We ran rev-vdW-DF2 on the band of the rock of CH3 bonded to Si (the 3rd highest in wavenumber of 3 such; one mode per cell) at the reacting site after the step O-H* + SiMe3(NMe2) → O-SiMe3* + HNMe2 on (001) facet of monoclinic HfO2 hydroxylated to 7.6 bridging OH sites per nm² (simulation cell of 1.1 nm²) (remark: not checked against measurements; the product may have lower forms) and found that its infrared band strength per cell for out-of-plane polarisation is 0.1 km/mol.
We ran PBEsol on the band of the Si-O stretch of OH bonded to Si (mixed with the motion of the slab's own bonds; 4 modes per cell) at the reacting site before the step O-H* + SiH3(NiPr2) → O-SiH3* + HNiPr2 on a-SiO2 surface at a coverage of 4.1 OH/nm² (simulation cell of 1.5 nm²) (remark: not checked against measurements; one small patch, and a learned potential made the glass) and found that its infrared band strength per cell for out-of-plane polarisation is 200 km/mol.
When the band of the C-H stretch of CH3 bonded to In and Mo (the higher in wavenumber of 2 such; one mode per cell) at the reacting site after the step InMe3 → InMe2* + Me* on pristine Mo(110) slab (simulation cell of 1.1 nm²) is calculated with r2SCAN+rVV10 (remark: not checked against measurements; the product may have lower forms), the infrared band strength per cell for out-of-plane polarisation is 3.7 km/mol.
When the band of the symmetric Si-H stretch of SiH2 bonded to two O (one mode per cell) at the reacting site after the step O-SiH3* + H2O → O-SiH2(OH)* + H2 (earlier: SiH3(NiPr2) binds at O-H and loses NiPr2 as HNiPr2) on amorphous InGaZnO4 with 6.9 OH per nm² (1.2 nm² cell) is calculated with PBEsol (remark: not checked against measurements; one small patch, and a learned potential made the glass; the product may have lower forms; rough, from few k-points), the total in-plane IR intensity per cell (both components added) is 360 km/mol.